According to PBEsol ΔSCF on r2SCAN geometries, a Hf atom (bonded to 5 O at 2.02 to 2.19 Å, 1 F at 2.24 Å and 1 N at 2.70 Å; bonded to the added F; 2.7 Å into the amorphous HfO2 from the electrode's outer plane) at interstitial F (1.7 Å into the amorphous HfO2 from the electrode's outer plane) in a stack of TiN(001)/a-HfO2/TiN(001) MIM structure (remark: atoms' shifts narrowly missed their lab check; one small model of the interface; the stack has a lower, rebuilt form; includes a wider rearrangement of the stack; atoms move off their sites; a final state screened by an electron from the metal, up to 1 eV under the poorly screened one; the oxide's binding energies are probably too high) has a Hf 4f BE shift vs. HfF4(g) (solid from E_F, gas from E_vac) of -7.82 eV.